Simulation summary

PBEsol on HSE06 geometries gives a Ti–Y defect pair (Ti_Al–Y_Al) in wurtzite aluminium nitride (charge 0, spin 1/2, about Cs symmetry) a net spin on all the Al atoms of 0.09 electrons, a net spin on all the N atoms of 0.15 electrons, a net spin on all the Ti atoms of 0.71 electrons and a net spin on all the Y atoms of 0.05 electrons.
HSE06 gives an Al–F defect pair (Al_Zr–F_i) in baddeleyite (zirconium oxide) (charge -1, spin 1/2, about C1 symmetry) (remark: this charge is never the stable one) a net spin on all the Al atoms of 0.00 electrons, a net spin on all the F atoms of 0.00 electrons, a net spin on all the O atoms of 1.04 electrons and a net spin on all the Zr atoms of -0.04 electrons.
PBEsol on HSE06 geometries gives a C–Y defect pair (C_O–Y_Al) in α-aluminium oxide in No. 167 (charge +1, spin 1/2, about C1 symmetry) (remark: a lower, rearranged state exists) a net spin on all the Al atoms of 0.07 electrons, a net spin on all the C atoms of 0.65 electrons, a net spin on all the O atoms of 0.24 electrons and a net spin on all the Y atoms of 0.04 electrons.